First-principles data

HfCdCu2Te4 [P-42m]
functional: HSEsol
mean atomic volume: 30.4 Å3/atom